compound, system, method, remark, "shortest interfacial C–Si bond, adsorbate C to surface Si [Å]", length of the longest C-H bond within the adsorbed species [Å]
CH3 adsorbed on Cl-precovered (9.1 nm⁻²) Si-terminated NbSi2(10-12), cell cross-section 1.53 nm^2, rev-vdW-DF2, "the surface itself rearranges; the layer rearranges into a higher form than its reference, and a lower one may exist; the layer has a lower arrangement that the search missed; the search may have missed a lower arrangement of the layer; may include a further rebuilding of the surface", 1.87, 1.10